DFT results

## TaMoCo₅Pt [P1]
GGA-PBEsol results
density of states within about 0.4 eV of the Fermi level: 0.837 states/eV per atom
spin polarisation near the Fermi level: -9.20 %
largest spin moment on one atom: 0.524 μB
energy relative to the Amm2 order: -2.268 meV/atom

## Nb₄CoPtAl₆ [P3̄m1], (0001) biaxial strain, ε∥ = -2.4%, ε⊥ = 0
GGA-PBEsol results
density of states within about 0.4 eV of the Fermi level: 0.550 states/eV per atom
energy relative to the unstrained cell: 23.73 meV/atom
mean in-plane stress, positive in tension: -10.88 GPa

## Ta₃Ti₃WIr₅ [Cmm2], at 10 gigapascals
GGA-PBEsol results
density of states within about 0.4 eV of the Fermi level: 0.636 states/eV per atom

## Cu₂WO₅ [C2/m]
optB88-vdW results
density of states within about 0.4 eV of the Fermi level: 0.447 states/eV per atom
largest spin moment on one atom: 0.000 μB

## Ta₄CoNi₃Si₄ [Pmm2]
r²SCAN results
density of states within about 0.4 eV of the Fermi level: 0.391 states/eV per atom

## Au₈AgSn₂ [C2/m], -1.5% uniaxial deformation along [100]
vdW-DF-cx results
density of states within about 0.4 eV of the Fermi level: 0.293 states/eV per atom

## Ta₃As₂ [P4/m]
GGA-PBEsol results
density of states within about 0.4 eV of the Fermi level: 0.507 states/eV per atom

## Zr₃RuZn₂ [P4/mmm]
optB88-vdW results
remark: doubtful: the average over energy may be far from the value at the Fermi level itself, and can even change the other way
density of states within about 0.4 eV of the Fermi level: 0.578 states/eV per atom

## CrAu₂ [I4/mmm], +2.4% axial strain along [001] at fixed cross-section
LDA (VWN) results
density of states within about 0.4 eV of the Fermi level: 0.723 states/eV per atom
largest spin moment on one atom: 3.318 μB

## C₆H₁₂AgN₂O₈ [P1̄]
rVV10 results
density of states within about 0.4 eV of the Fermi level: 0.097 states/eV per atom
shear modulus (Hill average): 7.32 GPa
Young's modulus (Hill average): 19.51 GPa
Poisson's ratio (Hill average): 0.333

## Cr4Al11 [P-1], at 12 GPa
GGA-PBEsol results
remark: doubtful: the cells may differ in a second way, such as a distortion that only some of them made, so their differences needn't come from the stated change
density of states within about 0.4 eV of the Fermi level: 0.508 states/eV per atom
largest spin moment on one atom: 0.000 μB

## Ta3NbFe4Co4Ga4 [P-43m], +3% biaxial strain in the (111) plane
MVS results
density of states within about 0.4 eV of the Fermi level: 0.973 states/eV per atom
spin polarisation near the Fermi level: -44.88 %
largest spin moment on one atom: 2.090 μB